{"formula": "wurtzite aluminium antimonide", "sg": "P63mc", "case": "+1.5% shear deformation between [11-20] and [0001]", "xc": "LDA", "E_strain [meV/atom]": 0.504, "shearing stress [GPa]": 0.380}
{"formula": "GeWO5", "sg": "I4mm", "xc": "GGA-PBE", "remark": "doubtful", "orientationally averaged effective hole mass (harmonic average) [m_0]": 1.443}
{"formula": "4H-SiC", "sg": "P63mc", "case": "+1.5% biaxial strain in the (0001) plane, other dimensions held", "measured": "unstrained SiC (3C, F-43m): smallest direct gap 6.0 eV (298 K)", "xc": "SCAN", "computed lowest direct bandgap [eV]": 3.775}
{"formula": "Pb2GeS3", "sg": "P3m1", "case": "lattice fixed to that of Pb2GeSe3", "xc": "GGA-PBEsol", "computed energy gap [eV]": 0.6}
{"formula": "tungsten hemiboride", "sg": "Pbcn", "case": "lattice fixed to that of W2C", "xc": "r²SCAN", "electronic density of states near the Fermi level (within about 0.4 eV) [states/eV per atom]": 0.378}
{"formula": "YIn2N3", "sg": "Immm", "case": "lattice fixed to that of YSc2N3", "xc": "GGA-PBE", "electron band mass [m_0]": 0.12}
{"formula": "Sr2Pt5Cd5", "sg": "P-6m2", "xc": "GGA-PBE", "ΔEf [eV per atom]": -0.5}
{"formula": "Li2PbTiO4", "sg": "I-4m2", "xc": "r²SCAN", "computed lowest direct bandgap [eV]": 1.628}
{"formula": "Zr4HfO10", "sg": "Immm", "xc": "GGA-PBEsol", "electron band mass [m_0]": 0.79}
{"formula": "ZrSSe", "case": "sheet", "xc": "GGA-PBEsol", "lowest zone-center optical phonon frequency (negative if imaginary) [1/cm]": 116.6}
{"formula": "α-SnCN2H5I3", "sg": "Amm2", "xc": "HSE06@PBE", "computed lowest direct bandgap [eV]": 1.267}
{"formula": "B4 magnesia", "case": "-2.4% [1-100] uniaxial strain, lateral dimensions fixed", "xc": "GGA-PBEsol", "E_strain [meV/atom]": 4.480, "uniaxial stress (tension positive) [GPa]": -4.763}